At the r2SCAN meta-GGA level, LiNbMoO6 (space group Pc) shows a density of 4.74 g/cm³ and a cohesive energy of 5.86 eV/atom.
At the r2SCAN+rVV10 level, BaCu2Sb2 (space group No. 129) shows a density of 7.26 g/cm³, an energy above competing phases of -15 meV/atom, a cohesive energy of 3.77 eV/atom and a states at Fermi level of 0.31 per eV per atom.
According to r2SCAN meta-GGA, TlSbS2 (space group No. 146) has a density of 5.88 g/cm³, an energy above competing phases of 38 meV/atom and a cohesive energy of 3.02 eV/atom. Experimentally, TlSbS2 (weissbergite, P-1) has a density of 5.79 g/cm³.
At the r2SCAN+rVV10 level, Li2SnF6 (space group No. 162) shows a density of 4.36 g/cm³, an energy above competing phases of -82 meV/atom and a cohesive energy of 4.37 eV/atom.
According to r2SCAN meta-GGA, Hg4In7 (space group No. 123) has a density of 9.18 g/cm³, a cohesive energy of 1.68 eV/atom and a states at Fermi level of 0.417 per eV per atom.
At the r2SCAN meta-GGA level, BaGa4As4O13 (space group No. 82) shows a density of 3.49 g/cm³, an energy above competing phases of 134 meV/atom and a cohesive energy of 4.54 eV/atom.
At the DFT (PBEsol) level, Sc2HfMo (space group No. 225) shows a density of 7.76 g/cm³ and a states at Fermi level of 1.78 per eV per atom.
According to DFT (PBE), K2VMo5S6 (space group Pm) has a density of 4.32 g/cm³, an energy above competing phases of 19 meV/atom, a cohesive energy of 4.91 eV/atom and a states at Fermi level of 0.30 per eV per atom.